DFT results

methylated amorphous SiO2 as a model for SiOCH, with 2.8 Si–CH3 nm⁻² and 1.4 OH nm⁻², reaction [CO2]H* + RuO4 → [CO2]ORuO2(OH)* at a full inhibitor layer of HCOOH (bound by HCOOH + OH* → CHO2* + H2O; 1.4 per nm²), surface cell area 1.45 nm² / HSE06-D3(BJ)//r²SCAN+rVV10 (remark: not checked against measurements; one patch of a glass that a learned potential made; the slab may have a lower form) / ΔE‡ relative to the separated reactants: 0.30 eV / E_a from the adsorbed state: 0.91 eV / reaction energy with the products still adsorbed, referenced to the separated reactants: -2.81 eV
a-Si3N4 with an areal density of 4.3 per nm² for NH2 and 4.3 per nm² for NH, reaction N-H* + Hf(NMe2)4 → N-Hf(NMe2)3* + HNMe2 (Hf(NMe2)4 = tetrakis(dimethylamido)hafnium) at a full inhibitor layer of acetic acid (bound by AcOH + NH2* → C2H3O2* + NH3; 4.3 per nm²), less one molecule per cell,, surface cell area 1.16 nm² / rev-vdW-DF2//r²SCAN+rVV10 (remark: not checked against measurements; its edge-sharing tetrahedra may be unusually reactive; one patch of a glass that a learned potential made; the slab has a lower form) / ΔE‡ relative to the separated reactants: 0.36 eV / E_a from the adsorbed state: 1.30 eV / ΔE_TS, inhibited minus uninhibited surface, each at its best site: 0.99 eV / reaction energy with the products still adsorbed, referenced to the separated reactants: -0.64 eV / reaction energy between isolated reactants and isolated products: -0.62 eV